CuAlSi in #216 was studied in linear response in PBEsol, where its electron-phonon coupling constant equals 0.28.